Computed values

Within HSE06 on r2SCAN geometries, a Ga atom (bonded to 4 O; 2.48 Å from the defect) at an O vacancy (charge +2; the missing O was bonded to 3 In and 1 Ga; nearest metals In at 1.7 Å, Ga at 2.5 Å, In at 2.5 Å, In at 2.6 Å and Zn at 3.0 Å) in amorphous InGaZnO₄ with a low mass density of 5.53 g cm⁻³ (remark: such values missed their lab check; a learned potential made the glass; includes a lasting rearrangement of the glass) is found to have a ⁷¹Ga quadrupole coupling constant (C_Q) of 20.6 MHz.